The reaction Ru(acac)3 → Ru(acac)2* + acac* (Ru(acac)3 = tris(acetylacetonato)ruthenium) at a full inhibitor layer of aniline (bound by aniline → C6H6N* + ½ H2; 1.9 per nm²) on bare Ru(0001) slab (1.57 nm² slab cell, gas phase at 10 Pa) was studied in transition-state theory on optB88-vdW//r2SCAN+rVV10 (remark: not checked against measurements; an unconfirmed saddle; its electronic state is in doubt; with estimated vibrations), where its log10 of the surface reaction rate constant relative to the adsorbed state, k in s⁻¹, T = 250 °C equals -3.9.
Within optB88-vdW//r2SCAN+rVV10, the reaction [C4H9S]* + Ru(tmm)(CO)3 → [C4H9S]Ru(tmm)(CO)2* + CO (Ru(tmm)(CO)3 = tricarbonyl(trimethylenemethane)ruthenium) at a full inhibitor layer of butanethiol (bound by BuSH + F* → C4H9S* + HF; 4.2 per nm²), less one molecule per cell, on F-terminated amorphous HfO2 (6.7 F nm⁻²) (slab cell with a surface area of 1.19 nm²) (remark: not checked against measurements; an unconfirmed saddle; one patch of a glass that a learned potential made; the slab has a lower form) is found to have a saddle-point energy relative to the isolated reactants of 0.93 eV and a reaction barrier from the adsorbed state of 1.88 eV.
The reaction Mo(CO)6 → Mo(CO)5* + CO* at a full inhibitor layer of 1,2,4-triazole (bound by triazole → C2H2N3* + ½ H2; 5.6 per nm²), less one molecule per cell, on bare TiN(100) (1.78 nm² cell, gas at 10 Pa) was studied in transition-state theory on rev-vdW-DF2//r2SCAN+rVV10 (remark: not checked against measurements; from a constrained structure, not a true saddle; its electronic state is in doubt; with estimated vibrations), where its log10 of the surface reaction rate constant relative to the adsorbed state, k in s⁻¹, T = 250 °C equals -31.5.
H2 adsorbed on a full inhibitor layer of (dimethylamino)trimethylsilane (bound by SiMe3(NMe2) → SiC5H14N* + ½ H2; 2.0 per nm²) on bare W(110) slab (slab cell with a surface area of 1.48 nm²) was studied in r2SCAN+rVV10 (remark: this method missed its lab check on layers' densities and losses), where its adsorption energy of the intact molecule, negative when bound equals -0.04 eV.
The reaction SiH3(NSi2H6) → SiH3* + NSi2H6* at a full inhibitor layer of butanethiol (bound by BuSH → C4H9S* + ½ H2; 6.1 per nm²), less one molecule per cell, on bare Cu(111) slab (1.48 nm² slab cell, gas phase at 10 Pa) was studied in transition-state theory on r2SCAN+rVV10 (remark: not checked against measurements; from a constrained structure, not a true saddle; includes a rearrangement of the surface; other bonds change too; the inhibitors move aside, over an unknown barrier; the product can fall back, so it assumes a further step that takes 1 s; with estimated vibrations), where its log₁₀ of the net reaction rate per surface site (s⁻¹) at 150 °C, side reactions ignored equals -26.0, its log₁₀ of the net reaction rate per surface site (s⁻¹) at 250 °C, side reactions ignored equals -23.9 and its log₁₀ of the net reaction rate per surface site (s⁻¹) at 350 °C, side reactions ignored equals -22.5.
The reaction O-H* + HfCl4 → O-HfCl3* + HCl at a full inhibitor layer of benzoic acid (bound by PhCOOH + OH* → C7H5O2* + H2O; 3.4 per nm²), less one molecule per cell, on amorphous SiO2 with 4.1 OH per nm² (1.45 nm² cell) was studied in optB88-vdW//r2SCAN+rVV10 (remark: not checked against measurements; one patch of a glass that a learned potential made; the slab has a lower form), where its saddle-point energy relative to the isolated reactants equals -0.51 eV, its reaction barrier from the adsorbed state equals 1.09 eV, its transition-state energy difference between the inhibited and uninhibited surfaces (inhibited − uninhibited, each at its best site) equals 0.18 eV, its reaction energy from the separated reactants to the adsorbed products equals -0.53 eV and its ΔEr for non-interacting reactants going to non-interacting products equals -0.71 eV.